nickel dioxide, 2D slab / HSE06+D3 / calculated smallest direct gap 3.225 eV
VSe$_2$H, 2D slab, parallel bilayer, Se-on-V stacking / TASK / calculated smallest direct gap 2.113 eV
silicon disulfide, 2D slab / DFT-LDA / calculated smallest direct gap 1.921 eV
SrH2S2, sheet, two layers, turned 180°, H over S / DFT-LDA / calculated smallest direct gap 3.529 eV
NbS$_2$H, 2D slab, bilayer, 180° twist, S on top of S / HSE06+D3 / calculated smallest direct gap 3.262 eV / binding energy of the two layers 0.236 J/m²
boron monoselenide, 2D slab, parallel bilayer, Se-on-B stacking / r²SCAN+rVV10 / calculated smallest direct gap 3.305 eV
GaSe, sheet, two layers, turned 180°, Se over Se / HSEsol / calculated smallest direct gap 2.402 eV
SnAt$_2$, 2D slab / HSE / calculated smallest direct gap 2.616 eV
silicon phosphide, 2D slab, bilayer, 180° twist, P above a hollow site / HSEsol / calculated smallest direct gap 2.651 eV
Ca$_2$In$_2$S$_5$, 2D slab, two stacked monolayers, same orientation, sulfur above deeper-lying sulfur / HSE06+D3 / calculated smallest direct gap 1.790 eV / binding energy of the two layers 0.197 J/m²
CaTlSCl, 2D slab, parallel bilayer, Tl-on-Cl stacking / rev-vdW-DF2 / calculated smallest direct gap 1.144 eV
Te$_2$Se, 2D slab, double layer, interlayer rotation 180°, Te at the Se top site / HSE06+D3 / calculated smallest direct gap 0.891 eV / binding energy of the two layers 0.160 J/m²
WSTe, 2D slab, parallel bilayer, S-on-W stacking / HSE06@PBE / calculated smallest direct gap 1.011 eV
PbAt2, sheet, two layers, parallel, At over a deeper At / HSE / calculated smallest direct gap 2.552 eV
GaAlSeS, sheet, two layers, turned 180°, Se over S / rVV10 / calculated smallest direct gap 1.634 eV
Pb$_2$Bi$_2$S$_5$, 2D slab, parallel bilayer, S-on-Bi stacking / sX-LDA / calculated smallest direct gap 1.047 eV
GaTeSiAs, 2D slab, parallel-stacked bilayer, Te on top of Te / PBEsol+D3(BJ) / calculated smallest direct gap 0.748 eV
LaFI$_2$, 2D slab, double layer, interlayer rotation 180°, I at the La top site / vdW-DF-cx / calculated smallest direct gap 2.627 eV
germanium phosphide, 2D slab / HSE06+D3 / calculated smallest direct gap 3.012 eV